Simulation summary

Nb2MoGa2 in P4/mbm, tetragonal, H_{i} (q = 0), 30-atom cell; r²SCAN-L; N(E) within ~0.4 eV of E_F: 0.453 states/eV per atom
Ti6C5F in C2/m, monoclinic, V_{C} (q = 0) (site 3 of 3), 36-atom cell; GGA-PBEsol; N(E) within ~0.4 eV of E_F: 0.326 states/eV per atom
Ta4Nb4AsP7 in Cm, monoclinic, Ta_{Nb} (q = 0) (site 3 of 4), 32-atom cell; HSEsol; N(E) within ~0.4 eV of E_F: 0.129 states/eV per atom
YAu6Al in C2/m, neutral Au-on-Y antisite, 32-atom cell; DFT-LDA; N(E) within ~0.4 eV of E_F: 0.319 states/eV per atom
NiAs-type ScTe; HSE; N(E) within ~0.4 eV of E_F: 0.518 states/eV per atom
Nb3WSi2C6 in P3m1, Al substituting for Si (site 1 of 2), 1 in 6; r²SCAN; N(E) within ~0.4 eV of E_F: 0.391 states/eV per atom
CaNi3CuB in P6/mmm, hexagonal, Ag_{Cu}, 1 in 6; r²SCAN+rVV10; N(E) within ~0.4 eV of E_F: 0.357 states/eV per atom
Y4SbAsSe2 in P2/m, monoclinic, Ga_{As}, 1 in 4; BEEF-vdW; N(E) within ~0.4 eV of E_F: 0.340 states/eV per atom
Zr3Zn3N in Fd-3m, cubic; HSE12s; N(E) within ~0.4 eV of E_F: 0.572 states/eV per atom
Ta5WAl2C4 in P-3m1, neutral Ta interstitial, 48-atom cell; N12 (remark: doubtful: the cells may differ in a second way, such as a distortion that only some of them made, so their differences needn't come from the stated change); N(E) within ~0.4 eV of E_F: 0.334 states/eV per atom
Ti4Co3 in R-3, rhombohedral, V_{Ti} (q = 0) (next to 8 Ti), 28-atom cell; GGA-PBEsol; N(E) within ~0.4 eV of E_F: 1.153 states/eV per atom; near-E_F spin polarization: 11.54 %; net magnetic moment of the simulation cell (spin only): 5.4 μ_B; maximum site-projected spin moment: 0.548 μ_B
L12 VPd3, Y_{Pd}, 1 in 24; HISS (remark: doubtful: the cells may be in different spin or electronic states, so their differences needn't come from the stated change); N(E) within ~0.4 eV of E_F: 0.314 states/eV per atom; near-E_F spin polarization: 6.24 %; net magnetic moment of the simulation cell (spin only): 18.87 μ_B; maximum site-projected spin moment: 2.446 μ_B